Calculated properties

We ran r2SCAN meta-GGA on a Zn atom (bonded to 4 O; 3.90 Å from the defect) at interstitial H (charge +1; as a hydroxyl; nearest metals Zn at 2.3 Å, In at 2.7 Å, Zn at 2.7 Å, Zn at 2.8 Å and In at 2.8 Å) in indium zinc oxide (amorphous, 1 In per 3 Zn) (remark: such values missed their lab check; a learned potential made the glass) and found that its ⁶⁷Zn quadrupole coupling constant (C_Q) is -16.3 MHz and its η (EFG) is 0.76.
When the protolytic elimination of HI from TaI₅ + N₂H₄ to form Ta(NH₂NH)I₄ in the gas phase is calculated with ωB97X-D3(BJ), the TS entropy at 298 K and 1 bar relative to separated reactants (singlet pathway, step 2 of 2) is -168.7 J/(mol K) and the ZPE(TS) − ΣZPE(separated reactants) for step 2 of 2 on the singlet path is -8.8 kJ mol⁻¹.
We ran HSE06 ΔSCF on r²SCAN geometries on an O atom (neighbours Zn at 2.01 Å (which has 4 O), In at 2.19 Å (6 O), In at 2.21 Å (6 O), In at 2.23 Å (6 O)) in amorphous mixed oxide of indium, gallium and zinc in the atomic proportions 2:1:3 (sample 1, generated by quenching, no defect introduced) (remark: not checked against measurements; a learned potential made the glass) and found that its O 1s BE shift vs. mean O BE of the defect-free film is -0.13 eV.
When a surface Ni atom (bonded to H, 6 Al and 4 Ni, and to Si of the adsorbate; level with the adsorbate-free surface's top heavy atom; one of 2 alike) beside intact adsorbed SiH3(NMe2) on clean NiAl(110) (adsorbate coverage of 1.08 per nm²) is calculated with r²SCAN+rVV10, the Ni–H bond length is 1.54 Å, the minimum bond distance r_min(Ni–Al) is 2.50 Å, the maximum Ni–Al bond length is 2.63 Å, the smallest bonded Ni–Ni distance is 2.85 Å, the max. Ni-Ni bond distance is 2.91 Å and the nickel–silicon bond distance to the adsorbate is 2.26 Å.